Computed values

Calculations on orthorhombic Ga$_{2}$FeY (Cmmm, #65) with DFT (r2SCAN) yield a plasma frequency of 3.01 eV, a √⟨v_F²⟩ of 3.96 ×10⁵ m/s, a ρλ of 23.3 ×10⁻¹⁶ Ω m², a minimum plasma frequency of 1.31 eV, an ω$_{p}$,max of 3.72 eV and a ρλ product along the best axis of 15.5 ×10⁻¹⁶ Ω m².